Computed values

amorphous SiO2 with 4.1 Si-CH3 per nm², C atom (bonded to 3 H and C; C-C 1.51 Å) of intact adsorbed AlMe2(OiPr), coverage 0.69 per nm²
functional: HSE06 ΔSCF on r2SCAN+rVV10 geometries
remark: its lab check passed, but had no case like this; one small patch, and a learned potential made the glass
C 1s core-level binding energy (CLBE, from the surface's pre-adsorption vacuum level, aligned to one measured peak): 290.19 eV